Calculated properties

TlGeVCl6 (No. 149) by r2SCAN+rVV10 => calculated max. energy gap near EF 1.007 eV, calculated HOMO-LUMO energy gap ΔEHL 0.317 eV